| Compound | Space group | Case | Theory | Remark | Result |
|---|---|---|---|---|---|
| zinc blende ZnS | - | point defect S_Zn, ground-state configuration in each charge state | DD-r2SCAN | not checked against measurements | (+/0) donor level above the valence band 0.90 eV; pressure coefficient of ε(+1/0) − EV -34 meV/GPa; pressure coefficient of the depth of the (+1/0) charge transition level below the conduction band edge 95 meV/GPa |
| diamond (C) | - | nearest-neighbor N_C–Al_C pair, ground-state configuration in each charge state | DD-r2SCAN | - | (+/0) donor level above the valence band 0.14 eV; pressure coefficient of ε(+1/0) − EV 0 meV/GPa; pressure coefficient of the depth of the (+1/0) charge transition level below the conduction band edge 6 meV/GPa |
| wurtzite AlN | P63mc | P on Al's site, net spin 0 μB at charge +2 and 1 μB at charge +1 | HISS | one charge is never the lowest (negative U); this method missed its lab check | (2+/+) double donor level above the valence band 5.38 eV; (2+/+) double donor level below the conduction band 1.23 eV |
| zinc blende InP | - | point defect Sb_In, total magnetic moment 0 μB for q = +2 and 1 μB for q = +1 | r2SCAN | this method missed its lab check | (2+/+) double donor level above the valence band 0.55 eV; (2+/+) double donor level below the conduction band 0.48 eV |